DFT results

Task: estimate the ωB97M-V//ωB97X-D3(BJ) result for the gas-phase dissociation LaMe3⁻ → LaMe2⁻ + CH3 (remark: not checked against measurements).
Answer: ΔE_diss(0 K) 2.59 eV

Task: estimate the ωB97M-V//ωB97X-D3(BJ) result for the gas-phase dissociation TiF4(PMe3)⁺ (in loosely held pieces) → TiF3(PMe3)⁺ + F (remark: not checked against measurements).
Answer: ΔE_diss(0 K) 3.93 eV

Q: What does ωB97M-V//ωB97X-D3(BJ) give for the unimolecular dissociation pathway BCl2(NSi2H6)⁻ → NSi2H6⁻ + BCl2 in vacuum (remark: not checked against measurements; the ion is at best metastable)?
A: The ΔE_diss(0 K) is 2.86 eV.

Task: estimate the ωB97M-V//ωB97X-D3(BJ) result for the gas-phase dissociation CH2FCH=CH2⁻ (in loosely held pieces) → CH2FCHCH + H⁻ (parent molecule: 3-fluoropropene) (remark: not checked against measurements; the ion is at best metastable).
Answer: ΔE_diss(0 K) 3.76 eV

Q: What does ωB97M-V//ωB97X-D3(BJ) give for the gas-phase dissociation GaMe2(Me-amd)⁺ → GaMe(Me-amd) + CH3⁺ (Me-amd: N,N'-dimethylacetamidinato) (remark: not checked against measurements)?
A: The ΔE_diss(0 K) is 5.69 eV.

Q: What does ωB97M-V//ωB97X-D3(BJ) give for the gas-phase dissociation GaMe(PH3)⁺ → GaMe⁺ + PH3 (remark: not checked against measurements)?
A: The ΔE_diss(0 K) is 0.90 eV.

Task: estimate the ωB97M-V//ωB97X-D3(BJ) result for IrFCl2⁺ formation from gaseous IrFCl3⁺ by neutral loss of Cl (remark: not checked against measurements; a ground state's spin is unsure).
Answer: ΔE_diss(0 K) 2.17 eV

Q: What does ωB97M-V//ωB97X-D3(BJ) give for the gas-phase dissociation C3H8⁺ → C2H5 + CH3⁺ (parent molecule: propane) (remark: not checked against measurements)?
A: The ΔE_diss(0 K) is 2.82 eV.

Task: estimate the ωB97M-V//ωB97X-D3(BJ) result for the gas-phase dissociation Ru(acac)(CO)2⁻ → Ru(acac)(CO)⁻ + CO (acac: acetylacetonato) (remark: not checked against measurements; a ground state's spin is unsure).
Answer: ΔE_diss(0 K) 2.74 eV

Task: estimate the ωB97M-V//ωB97X-D3(BJ) result for the gas-phase dissociation InF3(NHMe2)⁺ (in loosely held pieces) → InF2(NHMe2)⁺ + F (remark: not checked against measurements).
Answer: ΔE_diss(0 K) 2.83 eV

Q: What does ωB97M-V//ωB97X-D3(BJ) give for the gas-phase dissociation TiMeF3⁻ → TiF3⁻ + CH3 (remark: not checked against measurements)?
A: The ΔE_diss(0 K) is 2.70 eV.

Task: estimate the ωB97M-V//ωB97X-D3(BJ) result for the dissociation of MnBr3⁻ into MnBr2 and Br⁻ in the gas phase (remark: not checked against measurements).
Answer: ΔE_diss(0 K) 2.60 eV

Q: What does ωB97M-V//ωB97X-D3(BJ) give for the gas-phase dissociation SiMe2(OEt)2⁺ → SiMe(OEt)2 + CH3⁺ (remark: not checked against measurements)?
A: The ΔE_diss(0 K) is 4.74 eV.

Q: What does ωB97M-V//ωB97X-D3(BJ) give for the gas-phase dissociation ZrCl3(OtBu)⁺ → ZrCl3 + OtBu⁺ (rearranged) (remark: not checked against measurements)?
A: The ΔE_diss(0 K) is 1.03 eV.

Task: estimate the ωB97M-V//ωB97X-D3(BJ) result for the gas-phase dissociation Sn(allyl)Cl3⁻ (in loosely held pieces) → SnCl3 + allyl⁻ (remark: not checked against measurements).
Answer: ΔE_diss(0 K) 3.78 eV

Task: estimate the ωB97M-V//ωB97X-D3(BJ) result for the dissociation of MoClBr3⁻ into MoBr3 and Cl⁻ in the gas phase (remark: not checked against measurements).
Answer: ΔE_diss(0 K) 2.79 eV

Q: What does ωB97M-V//ωB97X-D3(BJ) give for the gas-phase dissociation ZnMe2(OMe2)⁺ → ZnMe(OMe2)⁺ + CH3 (remark: not checked against measurements)?
A: The ΔE_diss(0 K) is 0.44 eV.

Task: estimate the ωB97M-V//ωB97X-D3(BJ) result for the gas-phase dissociation GeCl3(NHMe)⁻ → GeCl3⁻ + NHMe (remark: not checked against measurements).
Answer: ΔE_diss(0 K) 0.87 eV

Task: estimate the ωB97M-V//ωB97X-D3(BJ) result for the gas-phase dissociation Ta(NtBu)F⁺ → TaF⁺ + NtBu (remark: not checked against measurements).
Answer: ΔE_diss(0 K) 6.30 eV

Q: What does ωB97M-V//ωB97X-D3(BJ) give for the gas-phase dissociation AlMe2(OH2)⁻ (in loosely held pieces) → AlMe2⁻ + H2O (remark: not checked against measurements)?
A: The ΔE_diss(0 K) is 0.44 eV.

Task: estimate the ωB97M-V//ωB97X-D3(BJ) result for the gas-phase dissociation NEt⁻ → H2CN⁻ + CH3 (parent molecule: ethylnitrene) (remark: not checked against measurements).
Answer: ΔE_diss(0 K) 0.69 eV

Task: estimate the ωB97M-V//ωB97X-D3(BJ) result for the dissociation of RuO3F⁻ into RuO3 and F⁻ in the gas phase (remark: not checked against measurements; unsure, as CCSD(T) disagrees).
Answer: ΔE_diss(0 K) 3.22 eV

Task: estimate the ωB97M-V//ωB97X-D3(BJ) result for the gas-phase dissociation Ge(OMe)⁺ → Ge + OCH3⁺ (rearranged) (remark: not checked against measurements; an atom's spin-orbit lowering may be too small).
Answer: ΔE_diss(0 K) 4.38 eV

Q: What does ωB97M-V//ωB97X-D3(BJ) give for the gas-phase dissociation WF2Cl2⁻ → WFCl2 + F⁻ (remark: not checked against measurements)?
A: The ΔE_diss(0 K) is 4.31 eV.

Q: What does ωB97M-V//ωB97X-D3(BJ) give for the gas-phase dissociation TiCl4(OMe2)⁺ → TiCl3(OMe2) + Cl⁺ (remark: not checked against measurements)?
A: The ΔE_diss(0 K) is 6.12 eV.

Task: estimate the ωB97M-V//ωB97X-D3(BJ) result for the gas-phase dissociation InH2(hmds)⁻ → InH2⁻ + hmds (hmds: bis(trimethylsilyl)amido) (remark: not checked against measurements).
Answer: ΔE_diss(0 K) 3.03 eV

Task: estimate the ωB97M-V//ωB97X-D3(BJ) result for loss of NH2 from gas-phase HfCl2(NH2)⁺ to form HfCl2⁺ (remark: not checked against measurements).
Answer: ΔE_diss(0 K) 5.00 eV

Q: What does ωB97M-V//ωB97X-D3(BJ) give for the gas-phase dissociation HfCp(NMe2)2⁺ → Hf(NMe2)2⁺ + Cp (remark: not checked against measurements)?
A: The ΔE_diss(0 K) is 4.82 eV.

Task: estimate the ωB97M-V//ωB97X-D3(BJ) result for the gas-phase dissociation W(vinyl)Cl5⁻ → WCl5⁻ + C2H3 (remark: not checked against measurements; far from the other functionals).
Answer: ΔE_diss(0 K) 1.74 eV

Task: estimate the ωB97M-V//ωB97X-D3(BJ) result for loss of PH3 from gas-phase Co(CO)(NO)(PH3)⁺ to form Co(CO)(NO)⁺ (remark: not checked against measurements; unsure, as CCSD(T) disagrees; spin-contaminated).
Answer: ΔE_diss(0 K) 1.56 eV

Q: What does ωB97M-V//ωB97X-D3(BJ) give for the gas-phase dissociation SnCl3(OMe)⁺ → SnCl3⁺ + OCH3 (remark: not checked against measurements)?
A: The ΔE_diss(0 K) is 1.74 eV.

Task: estimate the ωB97M-V//ωB97X-D3(BJ) result for the gas-phase dissociation NiH(acac)⁻ → Ni(acac) + H⁻ (acac: acetylacetonato) (remark: not checked against measurements).
Answer: ΔE_diss(0 K) 2.86 eV